Calculated properties

Zn substituting for Ga (6-fold site) in a sheet of Ga2S3 (1 in 16) was studied in HSE06 (remark: doubtful), where its workfunction equals 7.3 eV.
The (001) surface of Ba8AuIn2 (C2/m) (7.6 Å film) was studied in r2SCAN, where its workfunction equals 2.5 eV.
The (110) surface of Ag9Cu (P4/m) (4.5 Å film) was studied in r2SCAN (remark: doubtful: the k-mesh, or the interpolation on it, may be too coarse), where its workfunction equals 4.1 eV.
The (110) surface of V10Co (C2/m) (7.7 Å film) was studied in HSE06, where its workfunction equals 4.0 eV.
Within r2SCAN+SOC, a (1 0 1) slab of tetragonal Zr2TiZn3 (P4/mmm) (12.2 Å film) is found to have a workfunction of 3.9 eV.
Within PBEsol, the (0001) surface of V4Mo3 (R-3m) (12.4 Å film) is found to have a workfunction of 3.9 eV.
Within r2SCAN+rVV10, a (10-10) slab of hexagonal VCu2 (P6/mmm) (10.7 Å film) is found to have a workfunction of 5.2 eV.
A (10-10) slab of hexagonal Zr2RuGa3 (P63/mmc) (13.5 Å film) was studied in PBEsol, where its workfunction equals 3.7 eV.
Within HSE06, the (101) surface of RuAl2 (I4/mmm) (5.9 Å film) (remark: doubtful: the k-mesh, or the interpolation on it, may be too coarse) is found to have a workfunction of 4.3 eV.
Within PBEsol, a (0 0 1) slab of tetragonal TaRh2 (I41/amd) (12.0 Å film) is found to have a workfunction of 4.8 eV.
Within HSE06, a (11-20) slab of rhombohedral Ca3La2 (R-3m) (5.6 Å film) is found to have a workfunction of 2.8 eV.
The (001) surface of MgHf5Ir6 (Immm) (19.6 Å film) was studied in rev-vdW-DF2, where its workfunction equals 4.8 eV.
Within vdW-DF-cx, a (0 0 1) slab of cubic AgS2 (Pa-3) (15.3 Å film) is found to have a workfunction of 5.2 eV.
A (0 0 1) slab of tetragonal IrRh8 (I4/mmm) (5.7 Å film) was studied in LDA, where its workfunction equals 5.2 eV.
Within MS0, a (1 0 0) slab of tetragonal Pd2CuAl (I4/mmm) (10.0 Å film) is found to have a workfunction of 4.6 eV.
A (1 0 0) slab of orthorhombic YSc2N3 (Pmmn) (4.9 Å film) was studied in BEEF-vdW, where its workfunction equals 3.4 eV.